Simulation summary

* monoclinic In$_3$Al$_2$GaSb$_6$ (space group C2, No. 5): PBEsol formation energy -0.08 eV per atom